Computed values

At the HSE06 hybrid DFT level, the Re_{Hf} defect in HfZrO₄ (HZO) (Cmmm) (remark: spin-orbit coupling matters here, and is left out; less sure for a partly filled d or f shell; the host's gap may be too narrow) shows a (0/-1) CTL above the VBM of 4.47 eV, a (0/-1) CTL below the CBM of 0.89 eV, a (-1/-2) CTL above the VBM of 5.02 eV and a (-1/-2) CTL below the CBM of 0.34 eV.
At the r²SCAN+rVV10//rev-vdW-DF2 level, the reaction Ir(CH3C(O)CHC(CH2)O)(CO)2* → Ir(CO)2* + CH3C(O)CHC(CH2)O* on Ir(100) (remark: the same calculation in rev-vdW-DF2 missed its lab check; no saddle was found on the path) shows a top of the proposed energy profile, referenced to the adsorbed reactant of 0.55 eV.
At the HSE06 hybrid DFT level, the Cuᵢ–Ge_{Si} pair in α-quartz silica (P3₂21) (charge +2, spin 1/2, about C1 symmetry, nucleus: O with 1 Si at 1.68 Å, 1 Ge at 1.81 Å and 1 Cu at 1.88 Å, 1.88 Å from the atom with the most spin) shows a ¹⁷O Fermi contact term of -32.0 MHz, an axial component of the ¹⁷O hyperfine tensor, (A∥ − A_iso)/2 of -11.3 MHz, an electric quadrupole interaction constant eQV_zz/h of O-17 of 5.81 MHz, a quadrupolar asymmetry parameter ηQ of 0.65, an integrated spin magnetization in the atom's Voronoi volume of 0.058 electrons and a s-orbital spin population in the atom's PAW sphere of 0.004 electrons.
At the rev-vdW-DF2 level, the band of the O-H stretch of hydrogen-bonded OH bonded to two Hf (one mode per cell) at the reacting site before the step O-H* + SiMe3(NMe2) → O-SiMe3* + HNMe2 on HfO₂ (amorphous, surface OH: 6.7 nm⁻²) (cell area 1.2 nm²) (remark: not checked against measurements; one small patch, and a learned potential made the glass) shows an IR intensity per cell with the field normal to the surface of 6.8 km/mol.